{"compound": "zirconium tantalum nitride ZrTaN", "space_group": "P4/nmm", "method": "Ziman's formula (on r2SCAN's electron-phonon coupling, with PBEsol's spin-orbit correction)", "temperature coefficient of the phonon-limited resistivity at 300 K (r2SCAN, with any spin-orbit correction) [% per K]": 0.410}